[DFT-r2SCAN] hexagonal Ti2IrGa3 in P6_3/mmc: elastic constant (C11) = 256 GPa, elastic constant (C12) = 161 GPa, elastic constant (C13) = 62.6 GPa, elastic constant (C33) = 225 GPa, elastic constant (C44) = 69.6 GPa